First-principles data

Compound; Symmetry; System; Functional; Result
Pt2Si; I4/mmm; dilute Ag solute; r²SCAN; "heat of solution of Ag on Si's site 1.25 eV; heat of solution of Ag on Si's site at saturation 1.25 eV; change of volume by one atom of Ag on Si's site 8.2 Å³; binding energy of Ag on Si's site with a vacancy -0.25 eV"
Ag3BiTe4(1 -1 1) surface; P-1; -; r²SCAN+rVV10; work function 4.97 eV
chalcopyrite CuBSe2; I-42d; -; r²SCAN+rVV10; "density 5.76 g/cm³; energy above competing phases 33 meV/atom; cohesive energy 4.14 eV/atom"
Bi3Se2(01-15) surface; R-3m; -; r²SCAN+rVV10; work function 4.24 eV
beta-Ga2Se3; Cc; Ni on Ga's site; the study of a defect (r²SCAN, along one configuration coordinate); "width of the defect's emission band at half its height, at 300 K 0.29 eV; defect's Huang-Rhys factor 13.9"
TiSn3O8; Immm; -; r²SCAN; net magnetic moment 0.00 μB/atom
CaNiF5; C2/c; -; r²SCAN; "shear modulus 32 GPa; Young's modulus 84 GPa"
Nb3Cr3N; Fd-3m; (110) surface, no spin; GGA-PBEsol; surface energy 3.05 J/m2
Cd4GeSe6; Cc; -; r²SCAN+rVV10; bulk modulus 38 GPa
MgSnAsP(0 2 1) surface; Cc; -; r²SCAN; surface energy 0.73 J/m2
Mn6Co5Ga; Cmmm; -; r²SCAN; "largest atomic moment 3.30 μB; magnetisation 2.15 T; size of the spin polarisation at Fermi level 48 %; lead of parallel spins over the best other order 71 meV per magnetic atom"
InRe4C14O14I3(1 1 -1) surface; C2/c; -; r²SCAN+rVV10; surface energy 0.11 J/m2